First-principles data

With BEEF-vdW, on RPBE's structures, we obtain for the (10-10) surface plane of HoNiCu4 in P-6m2, hexagonal an adsorption energy of OH by BEEF-vdW of -2.18 eV, an adsorption energy of Cl by BEEF-vdW of -2.68 eV and an adsorption energy of Cl less that of OH by BEEF-vdW of -0.51 eV.

Calculations on inverse spinel dizinc stannate in Imma, orthorhombic with HSE06 yield a computed least direct gap of 2.82 eV.

With the RPA on parting layers (on PBEsol's orbitals, with r2SCAN+D4's spacing and relaxation), we obtain for Li2TeI6 in R-3, rhombohedral an exfoliation energy by the RPA of 10.7 meV/Å².

Calculations on the (010) surface plane of NiIrO4 in Cmmm, orthorhombic with r2SCAN yield a work function of 6.83 eV.